Simulation summary

According to ωB97X-D3(BJ), gaseous Zr(OMe)4(PH3)⁻ (doublet, anion of: tetramethoxo(phosphine)zirconium) (remark: the ion is at best metastable) has a shortest Zr-O distance (center to ligand) of 2.010 Å, a longest Zr-O distance (center to ligand) of 2.036 Å, a Zr-P distance of 2.693 Å, a smallest O-Zr-O angle of 92 degrees, a largest O-Zr-O angle of 163 degrees and a smallest O-Zr-P angle of 81 degrees.